Simulation summary

1. zincblende AlAs, C<sub>Al</sub> center, defect charge of -1: r²SCAN C displacement from the ideal lattice site 0.00 angstrom
2. monoclinic HfO2 (P21/c), C on O's site, threefold O site, charge -2: r²SCAN C displacement from the ideal lattice site 0.26 angstrom
3. beta-Si3N4 (P63/m), C on N's site, 2c (on the threefold axis) N site, charge -1: r²SCAN C displacement from the ideal lattice site 0.00 angstrom